Q: What does r2SCAN give for tetragonal Nb1 Pd14 Sb1 (P4/mmm)?
A: The states at the Fermi level per eV per atom of its element (Nb 4d) is 0.88, the states at the Fermi level per eV per atom of its element (Pd 4d) is 0.67, the states at the Fermi level per eV per atom of its element (Sb 5s) is 0.092 and the states at the Fermi level per eV per atom of its element (Sb 5p) is 0.27.

Q: What does r2SCAN give for Sr5Pb3ZnO12 (P-62m)?
A: The electrons per atom (filled shells, Pb 6s) is 1.0, the band centre from the valence band top (filled shells, Pb 6s) is -6.33 eV, the electrons per atom (filled shells, Pb 6p) is 0.9, the band centre from the valence band top (filled shells, Pb 6p) is -2.65 eV, the electrons per atom (filled shells, Zn 3d) is 9.9 and the band centre from the valence band top (filled shells, Zn 3d) is -5.21 eV.

Q: What does r2SCAN give for monoclinic Cs1 F2 N1 O4 S2 (P21/c)?
A: The quadrupole coupling size (N) is 4.49 MHz and the highest NQR line (N) is 4.04 MHz.

Task: estimate the r2SCAN result for monoclinic K2 O5 Te2 (P21/c).
Answer: energy above hull 0.0 meV/atom, cohesive energy 3.76 eV/atom, density 4.24 g/cm³ and formation energy with spin-orbit coupling -1.475 eV/atom

Task: estimate the r2SCAN result for ReTc (P-6m2).
Answer: states at the Fermi level 0.81 per eV per atom

Task: estimate the r2SCAN result for hexagonal Bi2 In1 Zr6 (P-62m).
Answer: mean Bader charge (Zr) 0.90 e, mean Bader charge (In) -1.90 e and mean Bader charge (Bi) -1.75 e

Q: What does r2SCAN give for monoclinic C3 Hf2 In3 Zr4 (C2/c)?
A: The states at the Fermi level per eV per atom of its element (Hf 5d) is 0.37, the states at the Fermi level per eV per atom of its element (Zr 4d) is 0.39, the states at the Fermi level per eV per atom of its element (In 5s) is 0.030, the states at the Fermi level per eV per atom of its element (In 5p) is 0.11 and the states at the Fermi level per eV per atom of its element (C 2p) is 0.028.

Q: What does r2SCAN give for monoclinic O5 Pa1 Tc1 (C2/c)?
A: The formation energy is -2.65 eV per atom.